First-principles data

r2SCAN+D4 run on K6CuSi2O8 (P-1) finished: maximum spin magnetic moment on a single atom = 0.613 μ_B
DFT (PBEsol) run on Ru4Pt(10-10) surface (P63/mmc), d_slab = 7.0 Å finished: electronic density of states near the Fermi level (within about 0.2 eV) = 1.259 states/eV per atom
DFT (PBEsol) run on UAsS (I4/mmm), neutral S monovacancy, 30-atom supercell finished: average outward movement of the atoms coordinating the defect site = 0.042 Å, displacement d_max of the most displaced host atom = 0.059 Å
rev-vdW-DF2 run on Ge4Si7C (R3), neutral Si monovacancy (site 3 of 5), 24-atom supercell (remark: doubtful: the moment doesn't fit the electron count, so bands are partly filled on this k-mesh) finished: theoretical HOMO-LUMO energy gap ΔE_HL = 0.000 eV
TASK run on CaScS2 (R-3m), neutral Sc monovacancy, 28-atom supercell finished: electronic density of states near the Fermi level (within about 0.4 eV) = 0.345 states/eV per atom
DFT (r2SCAN) run on TlMnCl3 (thallium manganese trichloride) (Pnma), (010) face, d_slab = 5.6 Å finished: maximum spin magnetic moment on a single atom = 4.386 μ_B
DFT-LDA run on theta-Al2Cu finished: electronic density of states near the Fermi level (within about 0.4 eV) = 0.338 states/eV per atom
HSE12s run on HfSSe (C2/c), sheet, 1-layer slab finished: theoretical E_g = 1.6 eV
HISS run on BaIn3Bi2(110) surface (C2/m), d_slab = 15.9 Å (remark: doubtful: it includes the strain energy of another functional's geometry) finished: γ_surf = 0.3 J m⁻²
DFT (r2SCAN) run on Au5Ag7 (Pmm2), neutral Ag monovacancy (site 2 of 5), 36-atom supercell finished: electronic density of states near the Fermi level (within about 0.4 eV) = 0.268 states/eV per atom
HSE03 run on Hg2Zn3Se4Te(010) surface (R3m), d_slab = 8.4 Å finished: theoretical E_g = 1.7 eV
BLYP+D3(BJ) run on SnGeSiO6 (P312), neutral O vacancy, 27-atom cell, from the pure elements (remark: doubtful: it includes the strain energy of another functional's geometry) finished: formation energy E_f = 4.2 eV